Simulation summary

PBEsol run on CdZn4S3Se2 (#119) finished: electron effective mass = 0.12 m_e
AM05 run on tantalum titanium germanide Ta2TiGe (#63) finished: calculated band gap = 0.00 eV
HSE03 run on SrMg5P4 (P-3m1), +2.25% shear strain between [11-20] and [0001] finished: calculated smallest direct gap = 2.461 eV
GW (G0W0 from r2SCAN) run on Al8N7As (#42) finished: calculated smallest direct gap = 2.200 eV